{"formula": "Si dangling bond (backed by three O) with added F near the interface of nitrided SiO2 on Si(001)", "case": "in the amorphous SiO₂, 5.9 Å away from interface 1", "xc": "HSE06", "remark": "one site in one model; the site was built around H, so may be tight; a lower structure may be missing; not checked against measurements", "binding energy (positive if bound) relative to interstitial F 5.5 Å into the amorphous SiO2 (Fermi level at the VBM of Si) [eV]": 4.18, "binding energy (positive if bound) relative to interstitial F 5.5 Å into the amorphous SiO2 (Fermi level at mid-gap of Si) [eV]": 3.79, "binding energy (positive if bound) relative to interstitial F 5.5 Å into the amorphous SiO2 (Fermi level at the CBM of Si) [eV]": 3.23}